Calculated properties

WNi4 (space group I4/m) / r²SCAN (remark: without LO-TO splitting) / highest zone-center phonon 271 cm-1
Na3SbSe4 (space group I-42m) / SCAN (remark: doubtful: it includes the strain energy of another functional's geometry) / formation energy -0.79 eV/atom
CsRbSr2As2 (space group P4mm) / PET-MAD-S 1.6 (machine-learned potential) / bulk modulus 19 GPa
Se3 Ta2 (space group No. 11), (010) plane strained biaxially by -3% / PBEsol (remark: without LO-TO splitting) / highest zone-center phonon 291 cm-1
WO2 (space group Fm-3m), -0.5% biaxial strain in the (001) plane / r²SCAN / density 12.15 g/cm³ / mean distance to the nearest neighbour 2.124 Å / shortest distance from W to its first shell of neighbours 2.124 Å / longest distance from W to its first shell of neighbours 2.124 Å / strain normal to the (001) plane 1.073 % [experiment: unstrained WO2 (P21/c): density = 10.8 g/cm³]
Cu1 Pt4 (space group No. 87) / HISS / bulk modulus 245 GPa
C1 Mo1 V1 (space group No. 122) / HSE12s / theoretical band gap 0.00 eV [experiment: C1 Mo1 V1 (hexagonal): band gap = 0 eV (a metal, no gap)]
Ba1 P2 S8 Ti1 (space group No. 147) / PBEsol / bulk modulus 37 GPa
ordered In0.2Al0.8P0.4Sb0.6 (space group No. 160) / LDA (remark: doubtful: it includes the strain energy of another functional's geometry) / formation energy -0.19 eV/atom
PtSe2O8 (space group C2/m) / rVV10 (remark: doubtful: it relaxed to a cell whose proportions differ from the given one's by over 8%) / volume 14.4 Å³/atom
Na2 O4 Rb2 Th1 (space group No. 12) / SevenNet-l3i5 (machine-learned potential) / formation energy -2.11 eV/atom
TiRu2Sn (space group Fm-3m), on the lattice of ZrRu2Sn / r²SCAN / lowest optical phonon at the zone centre (negative if imaginary) 173.3 cm⁻¹